crystal  case  functional  result
SiO₂ model cluster Si(OH)₃-OSi(OH)₂F at the second transition state of its silicon–oxygen bond scission by HF in aqueous medium  3 further explicit waters, etchant at 1 mol/L, associative path; at this point: H transfer  ωB97M-V/SMD//B3LYP-D4  Si-O Wiberg bond order (bond to the leaving group) 0.37; intrinsic atomic orbital charge on the central Si 1.93 e; intrinsic atomic orbital charge on the leaving O -0.91 e
intermediate in the aqueous cleavage of the Si-O bond of SiH(CH3)2-OSiH3 (a cluster model of a silylated oxide or low-k film) by HF  3 further explicit waters, etchant at 1 mol/L, associative path; at this point: adduct  ωB97M-V/SMD//B3LYP-D4  Si-O Wiberg bond order (bond to the leaving group) 0.47; intrinsic atomic orbital charge on the central Si 1.38 e; intrinsic atomic orbital charge on the leaving O -1.01 e; Si-F Wiberg bond order (new bond) 0.34
SiO₂ model cluster Si(OH)₂F-OSi(OH)₃ at the second transition state of its silicon–oxygen bond scission by H₃PO₄ in aqueous medium  4 further explicit waters, etchant at 1 mol/L, associative path; at this point: H transfer  ωB97M-V/SMD//B3LYP-D4  Si-O Wiberg bond order (bond to the leaving group) 0.41; intrinsic atomic orbital charge on the central Si 1.93 e; intrinsic atomic orbital charge on the leaving O -0.92 e
third transition state in the aqueous cleavage of the Si-O bond of SiF-O at a corner of the prism Si6O9, on the edge between its two triangles, whose other corners bear H (a cluster model of SiO2) by HF  3 further explicit waters, etchant at 1 mol/L, associative path; at this point: H transfer  ωB97M-V/SMD//B3LYP-D4  Si-O Wiberg bond order (bond to the leaving group) 0.41; intrinsic atomic orbital charge on the central Si 1.91 e; intrinsic atomic orbital charge on the leaving O -0.91 e
second transition state in the aqueous cleavage of the Si-O bond of SiF3-OGa(OH)2(H2O) (a cluster model of a silicate of Ga) by HF with H3O⁺  3 further explicit waters, etchant at 1 mol/L, its parts already together, associative path; at this point: 2 H transfers  ωB97M-V/SMD//B3LYP-D4  Si-O Wiberg bond order (bond to the leaving group) 0.71; intrinsic atomic orbital charge on the central Si 2.04 e; intrinsic atomic orbital charge on the leaving O -0.94 e
first transition state in the aqueous cleavage of the Si-O bond of SiH(CH3)2-OSiH3 (a cluster model of a silylated oxide or low-k film) by F⁻  3 further explicit waters, etchant at 1 mol/L, associative path; at this point: Si-F forms  ωB97M-V/SMD//B3LYP-D4  Si-O Wiberg bond order (bond to the leaving group) 0.56; intrinsic atomic orbital charge on the central Si 1.37 e; intrinsic atomic orbital charge on the leaving O -1.01 e; Si-F Wiberg bond order (forming bond) 0.20
the first transition state in the aqueous cleavage of the Si-O bond of Si(OH)3-OSi(NH2)3 (a cluster model of silicon oxynitride) by HF  3 further explicit waters, etchant at 1 mol/L, associative path; at this point: Si-F forms  ωB97M-V/SMD//B3LYP-D4  Si-O Wiberg bond order (bond to the leaving group) 0.64; intrinsic atomic orbital charge on the central Si 1.92 e; intrinsic atomic orbital charge on the leaving O -1.02 e; Si-F Wiberg bond order (forming bond) 0.20
the fourth intermediate in the aqueous cleavage of the Si-O bond of SiF3-OAl(OH)2(H2O) (a cluster model of a silicate of Al) by HF  3 further explicit waters, etchant at 1 mol/L, associative path; at this point: adduct  ωB97M-V/SMD//B3LYP-D4  Si-O Wiberg bond order (bond to the leaving group) 0.44; intrinsic atomic orbital charge on the central Si 1.97 e; intrinsic atomic orbital charge on the leaving O -0.85 e
the first transition state in the aqueous cleavage of the Si-O bond of Si(OH)F2-OH by H2F3⁻  3 further explicit waters, etchant at 1 mol/L, associative path; at this point: Si-F forms and H transfer  ωB97M-V/SMD//B3LYP-D4  Si-O Wiberg bond order (bond to the leaving group) 0.77; intrinsic atomic orbital charge on the central Si 2.04 e; intrinsic atomic orbital charge on the leaving O -0.93 e; Si-F Wiberg bond order (forming bond) 0.10
fourth transition state in the aqueous cleavage of the Si-O bond of Si(OH)F₂-OSi(OH)₃ (a cluster model of SiO₂) by H₂F₃⁻  3 further explicit waters, etchant at 1 mol/L, associative path; at this point: H transfer  ωB97M-V/SMD//B3LYP-D4  Si-O Wiberg bond order (bond to the leaving group) 0.42; intrinsic atomic orbital charge on the central Si 1.99 e; intrinsic atomic orbital charge on the leaving O -0.90 e
third intermediate in the aqueous cleavage of the Si-O bond of Si(OH)3-OSi(CH3)3 (a cluster model of a silylated oxide or low-k film) by HF with H3O⁺  3 further explicit waters, etchant at 1 mol/L, its parts already together, associative path; at this point: adduct  ωB97M-V/SMD//B3LYP-D4  Si-O Wiberg bond order (bond to the leaving group) 0.40; intrinsic atomic orbital charge on the central Si 1.93 e; intrinsic atomic orbital charge on the leaving O -0.81 e; Si-F Wiberg bond order (new bond) 0.52
the intermediate in the aqueous cleavage of the Si-O bond of Si(OH)2-O in the ring Si(OH)2O(SiH2O) (a cluster model of strained SiO2) by water (helped by NH3)  3 further explicit waters, etchant at 1 mol/L, associative path; at this point: adduct  ωB97M-V/SMD//B3LYP-D4  Si-O Wiberg bond order (bond to the leaving group) 0.37; intrinsic atomic orbital charge on the central Si 1.85 e; intrinsic atomic orbital charge on the leaving O -1.05 e